compound; system; theory; remark; result
AlN; vacancy on the aluminum sublattice neighboring a vacancy on the nitrogen sublattice, charge -1, spin 1/2, about Cs symmetry, nucleus: Al with 4 N at 1.87 to 1.93 Å, 5.05 Å from the atom with the most spin, mean of 2 alike; DD-PBE0 on HSE06 geometries; -; "²⁷Al quadrupolar coupling constant 5.24 MHz; integrated spin magnetization in the atom's Voronoi volume 0.004 electrons"
In-Ga-Zn oxide (amorphous, 1:1:2 metal atomic ratio); "Zn atom (bonded to 3 O; to 4 O without the defect; 1.61 Å from the defect) at an O vacancy (charge 0; the missing O was bonded to 1 Ga and 2 Zn; nearest metals Ga at 1.5 Å, Zn at 1.6 Å, Zn at 2.0 Å, Zn at 3.5 Å and Zn at 3.6 Å)"; DFT (r2SCAN); "not checked against measurements; a learned potential made the glass; with the core hole its sign may differ"; "initial-state Zn 1s binding energy relative to the average for zinc in the defect-free film 0.58 eV; defect-induced initial-state shift in the Zn 1s binding energy of the same atom 0.99 eV"